Formula & Space group & Functional & AMSET-calculated electron mobility μe at 900 K [cm² V⁻¹ s⁻¹] & Peak n-type thermoelectric power factor S²σ at 900 K from AMSET [μW/(cm K²)] & AMSET thermopower at n = 10¹⁹ cm⁻³ and T = 900 K [μV K⁻¹] & Peak n-type ZT at 900 K with an assumed lattice thermal conductivity & AMSET-calculated n-type mobility at 900 K along the axis with the second-highest mobility [cm² V⁻¹ s⁻¹] & Inverse electron lifetime due to polar phonons in the impurity-free crystal at 900 K [per ps] \\
\hline
AgScTe2 & C2/m, No. 12 & AMSET without the carriers' screening of phonons (r²SCAN's bands fitted to HSE06's, with spin-orbit coupling) & 10 & 21.9 & -471 & 1.10 & 10 & 213.5 \\